[r²SCAN] BaMgAl3 (F222): volume per atom = 25 Å³ per atom